Calculated properties

- GaS (No. 166), neutral Ga vacancy (V_Ga), (0001) biaxial strain ε = +2.4%, 64-atom cell, S-rich limit: PBE+D3(BJ) formation energy 1.08 eV
- SnTi2CN2 (No. 156), neutral Sn antisite on the Ti site (Sn_Ti) (next to 6 N), 24-atom cell, μi = μi(pure element): PW91 (remark: doubtful: it includes the strain energy of another functional's geometry) formation energy 6.95 eV
- Sn2Si5Ge7 (No. 44), neutral H in an interstitial position (H_i), 28-atom cell, μi = μi(pure element): PBE (remark: doubtful: it includes the strain energy of another functional's geometry) formation energy 1.34 eV
- C49 HfSi2, neutral Si vacancy (V_Si) (next to 4 Hf and 4 Si), in the hafnium-rich limit, using a cell of 30 atoms: optB86b-vdW (remark: doubtful: it includes the strain energy of another functional's geometry) formation energy 0.75 eV